According to r2SCAN meta-GGA, Ca2GaSiC6 (space group P3m1) has a calculated E_gap of 0.00 eV.

At the DD-r²SCANH level, layered LiCoO2 (space group R-3m) shows a calculated E_gap of 4.42 eV.